First-principles data

Calculations on ordered Ba<sub>0.5</sub>Ca<sub>0.5</sub>Te<sub>2</sub> in P4/nbm with r²SCAN yield a volume of 35.4 Å3/atom.
Calculations on Sn<sub>4</sub>Pb<sub>3</sub>GeSe<sub>2</sub>Te<sub>6</sub> in Pm with PBEsol yield a volume of 30.2 Å3/atom.